DFT results

r²SCAN run on ferroelectric lithium niobate, Mn atom occupying a Li lattice site finished: no. of unpaired e⁻ (charge 0) = 4, no. of unpaired e⁻ (charge -2) = 4
r²SCAN run on rutile germanium dioxide in P4₂/mnm, Ni atom occupying a Ge lattice site finished: no. of unpaired e⁻ (charge 0) = 0.0, no. of unpaired e⁻ (charge -1) = 1, no. of unpaired e⁻ (charge -2) = 2, Ni local moment for q = -1 (PAW sphere) = 0.87 μ_B, Ni local moment for q = -2 (PAW sphere) = 1.66 μ_B